DFT results

1. the W adatom on Si-terminated C11b WSi2(001), ideal cut, lowest-energy termination: DFT (PBEsol) (remark: the same calculation in r2SCAN missed its lab check on pure metals' adatoms; its lowest form is W on Si's site plus Si adatom; a lower path may exist; this ideal face wouldn't be stable in equilibrium; may not be converged with the cell's size) total activation energy of diffusion (E_form + E_mig), stoichiometric crystal at 300 °C 2.85 eV